[PET-MAD-S 1.6 (machine-learned potential)] AgIn2PSe2 (space group I-4m2), (001) plane strained biaxially by +1%: strain energy = 0.890 meV per atom, direction-averaged in-plane stress σip (positive for tension) = 0.519 GPa
[PBEsol] O4Pb3 (space group Pbam), uniaxial strain ε = +3% along [010]: strain energy = 3.450 meV per atom, stress along the uniaxial loading direction (positive for tension) = 2.137 GPa